First-principles data

When cubic Co$_2$TiGe in Pm$\bar{3}$m is calculated with SOGGA, the DOS within ~0.4 eV of E$_F$ is 0.900 states/eV per atom, the spin polarization near E$_F$ is -6.89 % and the largest local magnetic moment (spin contribution) is 0.874 Bohr magnetons.

We ran r2SCAN+D3(BJ)-ATM on Y5TiZn6 in Immm and found that its DOS within ~0.4 eV of E$_F$ is 0.780 states/eV per atom.

When Nb11W in Immm (at 10 GPa) is calculated with r2SCAN+SOC, the DOS within ~0.4 eV of E$_F$ is 1.219 states/eV per atom.

When orthorhombic RuZrSi in Pnma is calculated with GGA-PBEsol, the DOS within ~0.4 eV of E$_F$ is 0.543 states/eV per atom and the relative energy E$_{rel}$ (reference: P$\bar{6}$2m structure) is 25.42 meV atom⁻¹.

We ran HSE on tetragonal PtCoMnMg in P$\bar{4}$2m and found that its DOS within ~0.4 eV of E$_F$ is 0.384 states/eV per atom, its spin polarization near E$_F$ is -35.60 % and its largest local magnetic moment (spin contribution) is 4.255 Bohr magnetons.

When orthorhombic RuW$_5$Al$_6$ in Immm is calculated with r²SCAN, the DOS within ~0.4 eV of E$_F$ is 0.638 states/eV per atom.

When tetragonal PtPdFe$_4$B$_4$ in P4/m (NM calculation) is calculated with HSE, the DOS within ~0.4 eV of E$_F$ is 0.424 states/eV per atom.

We ran WC on monoclinic Bi$_2$Ge$_2$Se$_7$ in C2/m and found that its DOS within ~0.4 eV of E$_F$ is 0.374 states/eV per atom.

When trigonal W$_3$TaSe$_7$Te in P3m1 is calculated with rMGGAC, the DOS within ~0.4 eV of E$_F$ is 0.221 states/eV per atom.

We ran GGA-PBEsol on hexagonal Co$_3$U$_2$Si in P6$_3$/mmc and found that its DOS within ~0.4 eV of E$_F$ is 1.571 states/eV per atom, its spin polarization near E$_F$ is 3.10 % and its largest local magnetic moment (spin contribution) is 0.111 Bohr magnetons.

We ran DFT-LDA on monoclinic Al$_3$GaTlO$_8$ in Cm (remark: doubtful: the average over energy may be far from the value at the Fermi level itself, and can even change the other way) and found that its DOS within ~0.4 eV of E$_F$ is 0.421 states/eV per atom.

When SrMgNiPdSi2 in P21/m is calculated with GGA-PBEsol, the DOS within ~0.4 eV of E$_F$ is 0.452 states/eV per atom and the ΔE relative to the P2/m configuration is 0.522 meV atom⁻¹.

We ran r²SCAN on Re₃SnS₄Te₄ in R3m and found that its DOS within ~0.4 eV of E$_F$ is 0.394 states/eV per atom.

We ran SCAN+rVV10 on rhombohedral Gd$_3$MgO in R$\bar{3}$m and found that its DOS within ~0.4 eV of E$_F$ is 0.746 states/eV per atom and its largest local magnetic moment (spin contribution) is 7.086 Bohr magnetons.

When trigonal Sn$_4$TaS$_7$Se$_3$ in P3m1 is calculated with rev-vdW-DF2, the DOS within ~0.4 eV of E$_F$ is 0.192 states/eV per atom.

When monoclinic In$_5$Te$_6$ in C2/m is calculated with GGA-PBEsol, the DOS within ~0.4 eV of E$_F$ is 0.302 states/eV per atom, the G$_{Hill}$ is 21.48 GPa, the isotropic Young's modulus in the Voigt–Reuss–Hill (VRH) scheme is 54.75 GPa, the VRH Poisson's ratio is 0.275, the longitudinal wave velocity of the polycrystalline aggregate is 3.197 km s⁻¹ and the polycrystalline shear wave velocity is 1.782 km s⁻¹.

When monoclinic Pb$_{10}$Ca$_3$Sr$_3$ in C2 (in the Sr$_3$Ca$_3$Sn$_{10}$ lattice) is calculated with r²SCAN, the DOS within ~0.4 eV of E$_F$ is 0.420 states/eV per atom.

When trigonal HfWS$_2$Te$_2$ in P$\bar{3}$m1 (ε$_{biax}$ = -0.5% in the (0001) plane) is calculated with rev-vdW-DF2, the DOS within ~0.4 eV of E$_F$ is 0.447 states/eV per atom, the strain energy per atom is 0.905 meV atom⁻¹ and the direction-averaged in-plane stress σ$_{ip}$ (positive for tension) is -0.905 GPa.

When tetragonal Al$_2$RhNiRu$_2$ in P4mm (pressurized to 5 GPa) is calculated with DFT-LDA, the DOS within ~0.4 eV of E$_F$ is 0.873 states/eV per atom.

We ran GGA-PBEsol on tetragonal Fe$_6$W$_2$SiGe$_3$ in I4mm (ε$_{biax}$ = +2.4% in the (001) plane) and found that its DOS within ~0.4 eV of E$_F$ is 0.708 states/eV per atom, its strain energy per atom is 16.92 meV atom⁻¹ and its direction-averaged in-plane stress σ$_{ip}$ (positive for tension) is 9.188 GPa.

When trigonal MoZrSe$_2$Te$_2$ in P$\bar{3}$m1 is calculated with HSE, the DOS within ~0.4 eV of E$_F$ is 0.280 states/eV per atom.

When orthorhombic Sn$_3$Hg$_6$In$_2$Sr$_4$Ge$_5$ in Fmm2 is calculated with GGA-PBEsol, the DOS within ~0.4 eV of E$_F$ is 0.298 states/eV per atom.

We ran DFT-LDA on monoclinic Sn$_8$PdAgNi$_4$ in C2/m (-3% biaxial strain in (001), no Poisson relaxation) and found that its DOS within ~0.4 eV of E$_F$ is 0.338 states/eV per atom.

We ran GGA-PBEsol on tetragonal AuPd$_3$Fe$_2$ in P4/mmm (ferromagnetic) and found that its DOS within ~0.4 eV of E$_F$ is 0.741 states/eV per atom, its spin polarization near E$_F$ is -54.00 % and its largest local magnetic moment (spin contribution) is 2.942 Bohr magnetons.

We ran GGA-PBEsol on monoclinic GaFeO$_4$ in P2$_1$/c (in the RuGaO$_4$ lattice) and found that its DOS within ~0.4 eV of E$_F$ is 0.368 states/eV per atom, its spin polarization near E$_F$ is -28.67 % and its largest local magnetic moment (spin contribution) is 2.139 Bohr magnetons.

We ran r²SCAN on orthorhombic IrCo$_5$Ti$_6$ in Immm and found that its DOS within ~0.4 eV of E$_F$ is 0.639 states/eV per atom, its spin polarization near E$_F$ is 65.09 % and its largest local magnetic moment (spin contribution) is 1.467 Bohr magnetons.

When orthorhombic SnCo$_3$Y$_3$ in Cmcm is calculated with r²SCAN, the DOS within ~0.4 eV of E$_F$ is 0.855 states/eV per atom, the spin polarization near E$_F$ is -33.38 %, the G$_{Hill}$ is 31.05 GPa, the isotropic Young's modulus in the Voigt–Reuss–Hill (VRH) scheme is 82.25 GPa, the VRH Poisson's ratio is 0.325 and the longitudinal wave velocity of the polycrystalline aggregate is 4.269 km s⁻¹.

When tetragonal Rh$_8$Fe$_2$ZrHfMg$_4$ in I4/mmm is calculated with r²SCAN (remark: doubtful: the average over energy may be far from the value at the Fermi level itself, and can even change the other way), the DOS within ~0.4 eV of E$_F$ is 0.257 states/eV per atom and the spin polarization near E$_F$ is 2.83 %.

When Na3Tl3Ga2N6 in P-6 is calculated with WC, the DOS within ~0.4 eV of E$_F$ is 0.557 states/eV per atom.

We ran MS-PBEl on tetragonal Bi$_3$AlNi$_{12}$ in P4/mmm and found that its DOS within ~0.4 eV of E$_F$ is 0.776 states/eV per atom.

When orthorhombic AlNi$_6$Mn$_5$ in Immm is calculated with HSE03, the DOS within ~0.4 eV of E$_F$ is 0.180 states/eV per atom, the spin polarization near E$_F$ is 28.88 % and the largest local magnetic moment (spin contribution) is 4.013 Bohr magnetons.

We ran GGA-PBEsol on Mg2CaBN3 in P63/mmc and found that its DOS within ~0.4 eV of E$_F$ is 0.209 states/eV per atom, its G$_{Hill}$ is 26.94 GPa, its isotropic Young's modulus in the Voigt–Reuss–Hill (VRH) scheme is 73.17 GPa, its c$_{11}$ is 115.0 GPa, its c$_{12}$ is 83.00 GPa and its c$_{13}$ is 36.86 GPa.